rutile TiO2, Ru substitutional on Ti, charge 0, spin 1, about D2h symmetry, nucleus: Ti with 6 O at 1.91 to 1.99 Å, 2.93 Å from the atom with the most spin, mean of 2 alike; r2SCAN on HSE06 geometries (remark: not checked against measurements; the sign means little, as η is near 1); ⁴⁷Ti quadrupolar coupling constant: -13.9 MHz